Calculated properties

* ScAgP₂O₇ (space group No. 5): r2SCAN Ag RMS displacement per axis at 0 K 0.052 angstrom, Sc RMS displacement per axis at 0 K 0.041 angstrom, P RMS displacement per axis at 0 K 0.040 angstrom, O RMS displacement per axis at 0 K 0.059 angstrom
* MgW2O6 (space group Pmn21): r²SCAN+U Mg RMS displacement per axis at 0 K 0.053 angstrom, W RMS displacement per axis at 0 K 0.026 angstrom, O RMS displacement per axis at 0 K 0.055 angstrom
* HgCu₂SiTe₂S₂ (space group No. 5): r2SCAN Cu RMS displacement per axis at 0 K 0.054 angstrom, Hg RMS displacement per axis at 0 K 0.044 angstrom, Si RMS displacement per axis at 0 K 0.049 angstrom, Te RMS displacement per axis at 0 K 0.038 angstrom, S RMS displacement per axis at 0 K 0.051 angstrom
* SnHgCu₂Te₂S₂ (space group No. 5): r²SCAN+rVV10 Cu RMS displacement per axis at 0 K 0.054 angstrom, Hg RMS displacement per axis at 0 K 0.044 angstrom, Sn RMS displacement per axis at 0 K 0.040 angstrom, Te RMS displacement per axis at 0 K 0.040 angstrom, S RMS displacement per axis at 0 K 0.052 angstrom
* Mg2ScWO6 (space group P1): r²SCAN+U Mg RMS displacement per axis at 0 K 0.050 angstrom, Sc RMS displacement per axis at 0 K 0.040 angstrom, W RMS displacement per axis at 0 K 0.026 angstrom, O RMS displacement per axis at 0 K 0.054 angstrom
* Ti₄YCa₃O₁₂ (space group No. 6): r²SCAN+U Ca RMS displacement per axis at 0 K 0.048 angstrom, Y RMS displacement per axis at 0 K 0.037 angstrom, Ti RMS displacement per axis at 0 K 0.038 angstrom, O RMS displacement per axis at 0 K 0.056 angstrom
* CrCu₂Te₄ (space group No. 121): r²SCAN+rVV10 Cu RMS displacement per axis at 0 K 0.050 angstrom, Cr RMS displacement per axis at 0 K 0.045 angstrom, Te RMS displacement per axis at 0 K 0.045 angstrom
* GaFeMn₂O₆ (space group No. 1): r²SCAN+U Mn RMS displacement per axis at 0 K 0.037 angstrom, Fe RMS displacement per axis at 0 K 0.039 angstrom, Ga RMS displacement per axis at 0 K 0.037 angstrom, O RMS displacement per axis at 0 K 0.054 angstrom
* KGa3 (space group I-4m2): r2SCAN K RMS displacement per axis at 0 K 0.069 angstrom, Ga RMS displacement per axis at 0 K 0.047 angstrom
* CdCu₂GeSe₂S₂ (space group No. 42): r2SCAN Cu RMS displacement per axis at 0 K 0.054 angstrom, Cd RMS displacement per axis at 0 K 0.046 angstrom, Ge RMS displacement per axis at 0 K 0.041 angstrom, Se RMS displacement per axis at 0 K 0.043 angstrom, S RMS displacement per axis at 0 K 0.051 angstrom
* Ba₂OS (space group No. 31): r²SCAN+rVV10 Ba RMS displacement per axis at 0 K 0.040 angstrom, O RMS displacement per axis at 0 K 0.072 angstrom, S RMS displacement per axis at 0 K 0.056 angstrom
* Al₂SrAs₂O₇ (space group No. 155): r2SCAN Sr RMS displacement per axis at 0 K 0.044 angstrom, Al RMS displacement per axis at 0 K 0.046 angstrom, As RMS displacement per axis at 0 K 0.040 angstrom, O RMS displacement per axis at 0 K 0.062 angstrom
* IrNi₂CuO₆ (space group No. 146): r²SCAN+U Cu RMS displacement per axis at 0 K 0.039 angstrom, Ni RMS displacement per axis at 0 K 0.037 angstrom, Ir RMS displacement per axis at 0 K 0.025 angstrom, O RMS displacement per axis at 0 K 0.053 angstrom
* SbP₅ (space group No. 8): r²SCAN+rVV10 Sb RMS displacement per axis at 0 K 0.045 angstrom, P RMS displacement per axis at 0 K 0.055 angstrom
* In₂ZnSe₂S₂ (space group No. 1): r²SCAN+rVV10 Zn RMS displacement per axis at 0 K 0.050 angstrom, In RMS displacement per axis at 0 K 0.042 angstrom, Se RMS displacement per axis at 0 K 0.044 angstrom, S RMS displacement per axis at 0 K 0.053 angstrom
* HgCu₂SiTe₃S (space group No. 8): r²SCAN+rVV10 Cu RMS displacement per axis at 0 K 0.053 angstrom, Hg RMS displacement per axis at 0 K 0.045 angstrom, Si RMS displacement per axis at 0 K 0.050 angstrom, Te RMS displacement per axis at 0 K 0.039 angstrom, S RMS displacement per axis at 0 K 0.052 angstrom